DFT results

Within r²SCAN, Zr3HfO8 (C222) is found to have a CBM effective mass of 0.65 m₀.
Ge5SSeTe3 (Cm) (+3% uniaxial strain along [010], other dimensions held) was studied in DFT-LDA (remark: doubtful: the gap is so narrow that the bands may be inverted), where its CBM effective mass equals 0.19 m₀.
monoclinic HfO2 (P21/c) (-2.25% biaxial strain in the (001) plane, other dimensions held) was studied in vdW-DF-cx, where its CBM effective mass equals 1.12 m₀.
Al5GaAs4Sb2 (P1) (+2% biaxial strain in the (100) plane) was studied in GGA-PBE, where its CBM effective mass equals 0.07 m₀.
Within GGA-PBE, Zn3MgS4 (Pmm2) (+3% (001) biaxial strain, out-of-plane dimension fixed) is found to have a CBM effective mass of 0.18 m₀.
Al2Ga4P3As3 (P3m1) (under uniaxial strain of -1% in the [11-20] direction) was studied in DFT-LDA, where its CBM effective mass equals 0.11 m₀.
tetragonal TiPbO3 (P4mm) (+3% [001] uniaxial strain, lateral dimensions fixed) was studied in GLLB-SC (remark: doubtful), where its CBM effective mass equals 1.12 m₀.
ZnS (P6_3mc) (biaxially strained by +1.6% in the (0001) plane) was studied in GGA-PBEsol, where its CBM effective mass equals 0.16 m₀. As measured, unstrained ZnS (phase not stated) has an electron mass of 0.28 m_e (300 K).
Within r²SCAN, SnSiO4 (C2) is found to have a CBM effective mass of 0.62 m₀.
Zn2As2O7 (C2/m) (+2.4% biaxial strain in the (010) plane, other dimensions held) was studied in GGA-PBE, where its CBM effective mass equals 0.26 m₀.
Sn3ZrS8 (R-3m) was studied in GGA-PBEsol, where its CBM effective mass equals 0.43 m₀.
Within r²SCAN, SiGe (R-3m) is found to have a CBM effective mass of 0.24 m₀.